compound, symmetry, case, functional, remark, result
monoclinic ZrO2, P21/c, "interstitial F next to interstitial H, charge 0, C1 symmetry", DFT-r2SCAN, the structure may be metastable in r2SCAN, H–O bond length at the defect 0.970 Å; d(H···O) from the defect H to the closest acceptor it faces 1.864 Å; minimum F-Zr bond distance at the defect site 2.139 Å; total spin moment m_spin 0 Bohr magnetons
gaseous ClNO2, -, name: nitryl chloride, ωB97X-D3(BJ), -, "ω_harm (mode 1 of 6, numbered by increasing wavenumber) 432 1/cm; ω_harm (mode 2 of 6, numbered by increasing wavenumber) 440 1/cm; ω_harm (mode 3 of 6, numbered by increasing wavenumber) 705 1/cm; ω_harm (mode 4 of 6, numbered by increasing wavenumber) 834 1/cm; ω_harm (mode 5 of 6, numbered by increasing wavenumber) 1385 1/cm; ω_harm (mode 6 of 6, numbered by increasing wavenumber) 1799 1/cm"
am-InGaZnO4, -, "O atom (neighbours Ga at 1.86 Å (which has 5 O), In at 2.09 Å (5 O), In at 2.12 Å (5 O); 3.39 Å from the defect) at an O vacancy holding one H (charge -1; as H on metal; the missing O was bonded to 3 In and 1 Zn; nearest metals Zn at 1.6 Å, In at 2.0 Å, In at 2.3 Å, In at 2.5 Å and Ga at 3.6 Å)", DFT-r2SCAN, "such values missed their lab check; a learned potential made the glass; metals trap two of the electrons, and in HSE06 such forms are almost never as stable as charge +1; the sign means little, as η is near 1", ¹⁷O QCC (C_Q) -3.78 MHz; quadrupole asymmetry parameter η 1
gas-phase dissociative ionization e⁻ + GaMe2(SH) → GaMe2⁺ + SH + 2 e⁻, -, -, CCSD(T)//ωB97X-D3(BJ), not checked against measurements, thermochemical reaction threshold ΔE(0 K) 9.81 eV
one tungsten atom incorporated on the niobium sublattice of NbSi2 at 3.3 Å below the silicon-terminated (10-12) face, -, -, rev-vdW-DF2, this method missed its lab check on pure metals, "energy to replace one niobium atom with tungsten using the elemental solids as reservoirs 0.73 eV; E_seg (vs. equivalent site 4.1 Å deep, negative when this site is preferred) -0.02 eV"
"hydroxylated anatase TiO2 (001) slab, 4.7 terminal OH per nm², 3.1 OH per nm² replaced by Br", -, surface unit cell of 1.28 nm², r2SCAN+rVV10, from a provisional projection, "pre-modification mean ICOHP of the back bonds to O that survive, at surface Ti that becomes bonded to 1 added Br -4.58 eV; bond-averaged ICOHP for intact back bonds from surface Ti with 1 added Br to neighboring O, after modification -4.65 eV"
bare (100) face of TiN vs. amorphous SiO2 with 4.1 OH per nm², -, "initial uptake of (2,4-dimethylpentadienyl)(ethylcyclopentadienyl)ruthenium after the inhibitor butanethiol (100 Pa; a full layer wherever it stays), precursor pressure at the surface 10 Pa", transition-state theory on rev-vdW-DF2//r2SCAN+rVV10 (no better than guessing on published processes), "this method missed its lab check on sticking probabilities; first steps on ideal surfaces, not a film's selectivity; one patch of a glass that a learned potential made; the limits are for a further step that takes 1 s or no time; the slab has a lower form; this approach missed its lab check on selectivity; uptake on SiO2 is rough; uptake on TiN(100) is rough", lower bound on log₁₀(r_TiN(100)/r_SiO2) at 150 °C -95.9; upper limit of the common logarithm of the ratio of the uptake rate on the (100) surface of TiN to that on SiO2 at 150 °C -86.5
wurtzite GaN with Ca on 8.33% of the cation sites and Ti on 8.33% of the cation sites, -, "stress-free, one quasi-random Ga40Ca4Ti4N48 cell", DFT-r2SCAN, not checked against measurements, "clamped static relative permittivity perpendicular to the c axis 10.76; κ_33 (static, fixed strain) 13.14"
H-terminated 4H-SiC(11-20), -, "reaction SiH2(g) + H* → SiH3* (insertion in a surface bond) at a surface Si atom, surface cell area 1.07 nm²", rev-vdW-DF2//r2SCAN+rVV10, not checked against measurements, energy barrier measured from the adsorbed state 0.09 eV; reverse barrier 1.55 eV
"bare Mo(100) following nitrogen adsorption, 10.1 × 10¹⁴ cm⁻² N added", -, "removal of one surface atom as Mo(g), surface unit cell of 0.79 nm²", RPBE//r2SCAN+rVV10, "not checked against measurements; a rebuilt layer, which a real surface needn't reach; an upper bound; r2SCAN+rVV10's magnetism here may be an artefact", "ΔE_rem (minimum over sites found, any ligands supplied by the surface) 6.19 eV"
hexagonal ruthenium, P63/mmc, "migration of a substitutional Sb impurity atom into a neighboring V_Ru, jump vector (1, 1, 0) in fractional coordinates, jump length 2.7 Å", DFT-PBEsol, not checked against measurements, forward hop barrier 0.92 eV
clean W(110) surface, -, "reaction Zr(NMe2)4 → C8H23N4Zr* + H* (by C-H scission; Zr(NMe2)4 = tetrakis(dimethylamido)zirconium) at a full inhibitor layer of acetic acid (bound by AcOH → C2H3O2* + ½ H2; 7.4 per nm²), less one molecule per cell,, supercell area 1.48 nm², p_gas = 10 Pa", transition-state theory on r2SCAN+rVV10, "not checked against measurements; a product has no bond to the surface, and might desorb; an unconfirmed saddle; assumes that the H is carried off; with estimated vibrations", "lg(r_net / s⁻¹) per site, competing pathways excluded, T = 150 °C -22.9; lg(r_net / s⁻¹) per site, competing pathways excluded, T = 250 °C -19.9; lg(r_net / s⁻¹) per site, competing pathways excluded, T = 350 °C -17.8"
gaseous NH2OH⁻, -, "doublet, in loosely held pieces, anion of: hydroxylamine", ωB97X-D3(BJ), the ion is at best metastable, r(N-O) 2.710 Å; minimum O-H distance 0.963 Å; minimum N-H distance 1.029 Å
gas-phase dissociative electron attachment e⁻ + RuCpMe(CO)2 → RuMe(CO)2 + Cp⁻, -, -, PBE0-D3(BJ)//ωB97X-D3(BJ), not checked against measurements, thermochemical reaction threshold ΔE(0 K) 2.37 eV
wurtzite aluminum nitride, P63mc, "P_N, energetically preferred configuration in each charge state", DFT-r2SCAN, not checked against measurements, "(0/+) thermodynamic transition level above the valence band edge 0.50 eV; linear pressure coefficient of ε(+1/0) − E_VBM 5 meV/GPa; d(E_C − E_T)/dp, +1/0 level 37 meV/GPa"
freestanding (101)-oriented tetragonal HfO2 (P42/nmc) thin film with a thickness of 6 cation layers, -, "indexed on a 3.6 × 3.6 × 5.2 Å cell, bare, doped with 1 Si for Hf per 45 Å² cell, dopants in the middle layers", r2SCAN+rVV10, not checked against measurements, dissolution energy of SiO2 (α-cristobalite) with formation of monoclinic HfO2 0.805 eV per Si; doping-induced change in vacuum-level offset (absolute value) 0.11 eV
"clean, distorted cubic TaN(100) surface", -, "C atom (bonded to 3 H and Si, and to Ta of the surface; one of 2 alike) of intact adsorbed SiMe3(NHSiMe3), coverage 0.65 × 10¹⁴ cm⁻²", r2SCAN+rVV10, "the thin slab distorts; the surface is metastable, as it has a lower form; at best metastable, as a reacted form is lower", smallest bond length d(C–H) 1.09 Å; maximum bond distance r_max(C–H) 1.10 Å; bond distance R(C–Si) 1.87 Å; bond length between adsorbate C and surface Ta 2.75 Å; height relative to the topmost heavy atom of the surface before adsorption 2.0 Å
gas-phase dissociative ionization e⁻ + ZnEt(NiPr2) → ZnEt + NiPr2⁺ (rearranged) + 2 e⁻, -, -, r2SCAN-D4//ωB97X-D3(BJ), not checked against measurements, thermochemical reaction threshold ΔE(0 K) 8.12 eV
Ta(110) with 3.3×10¹⁴ cm⁻² Cl adsorbed on the terrace, -, "etch step *TaO + *Cl → TaOCl(g) (the Ta is an adatom, and takes Cl from the terrace), surface unit cell of 1.23 nm²", transition-state theory on r2SCAN+rVV10, not checked against measurements; a higher saddle may lie on the way; the products lie above the transition state, log10(k [s⁻¹]) of the activated step at 25 °C 6.0; log10(k [s⁻¹]) of the activated step at 250 °C 8.9; log10(k [s⁻¹]) of the activated step at 600 °C 10.5
surface-bound SiH on the (211) facet of iridium, -, 1.09 nm² surface supercell, rev-vdW-DF2, -, "mean formation energy per adsorbate at 0.9 per nm², against SiH4(g) and H2(g) -2.87 eV; mean formation energy per adsorbate at 3.7 per nm², against SiH4(g) and H2(g) -2.69 eV; mean formation energy per adsorbate at 5.5 per nm², against SiH4(g) and H2(g) -2.42 eV; mean formation energy per adsorbate at 7.3 per nm², against SiH4(g) and H2(g) -2.24 eV; mean formation energy per adsorbate at 9.1 per nm², against SiH4(g) and H2(g) -2.07 eV; mean formation energy per adsorbate at 11.0 per nm², against SiH4(g) and H2(g) -1.89 eV"
clean Pt(111) surface, -, "reaction AcOH → OAc* + H* (by O-H scission; AcOH = acetic acid), supercell area 1.07 nm², p_gas = 10 Pa", transition-state theory on optB88-vdW//r2SCAN+rVV10, r2SCAN+rVV10 missed its lab check on sticking probabilities; assumes that the H is carried off; its electronic state is in doubt, "lg(r_net / s⁻¹) per site, competing pathways excluded, T = 150 °C 2.3; lg(r_net / s⁻¹) per site, competing pathways excluded, T = 250 °C 1.9; lg(r_net / s⁻¹) per site, competing pathways excluded, T = 350 °C 1.6; lg(r_net / s⁻¹) per site, competing pathways excluded, T = 450 °C 1.5"
non-crystalline SiO2 with 4.1 surface OH groups per square nanometer, -, "reaction O-H* + Si(nPr)Cl3 → O-Si(nPr)Cl2* + HCl (Si(nPr)Cl3 = trichloro(propyl)silane), 1.45 nm² surface unit cell", HSE06-D3(BJ)//r2SCAN+rVV10, not checked against measurements; one patch of a glass that a learned potential made; the slab has a lower form, "reaction energy from the separated reactants to the adsorbed products -1.06 eV; ΔE, separated reactants → separated products -0.58 eV; ΔE_rxn (separated reactants → separated products, surface annealed) -0.76 eV; energy cost of desorbing the volatile by-product 0.49 eV"
Mg/Hf co-substituted wurtzite AlN with cation-site fractions of 16.7% Mg and 16.7% Hf, -, "(0001) film, +2% biaxial strain, one Al32Mg8Hf8N48 SQS, single-domain", DFT-PBEsol, not checked against measurements, e33 piezoelectric coefficient 3.28 C/m²; e31 piezoelectric coefficient -0.67 C/m²; e15 piezoelectric coefficient -0.17 C/m²; effective e31 of a clamped film -3.20 C/m²
chlorine-terminated silicon (111) surface with one Cl on each topmost atom, -, "recoil ejection of Cl from the surface, kick 25° from the outward normal at a random open azimuth to the Cl atom, which has 1 Cl-Si bond to the surface and is outermost, 1.15 nm² cell at 0 K", HSE06 on r2SCAN geometries, the same calculation in r2SCAN missed its lab check on differences between elements' cohesive energies, unrelaxed removal energy of neutral Cl (all atoms fixed) 3.99 eV